GB diffusion of Ga in fcc Al, Σ9 (221)[1-10] symmetric tilt boundary / DFT (r2SCAN) (remark: this method missed its lab check) / segregation energy from its most stable site in bulk Al (negative if bound) -0.21 eV